formula; symmetry; theory; result; lab value
Ho2ScNi2; C2/m, #12; DFT-r2SCAN; V/N 20.6 A^3/atom; -
Ca2IrBe; P-3m1, #164; DFT-r2SCAN; E_f -0.33 eV atom⁻¹; -
Bi2MgGeO6; R3, #146; DFT-r2SCAN; E_f -1.79 eV atom⁻¹; -
Ba2Si5N8; Pmn2_1, #31; DFT-HSE06; computed E_g (direct) 4.13 eV; optical gap = 3.98 eV (approximate)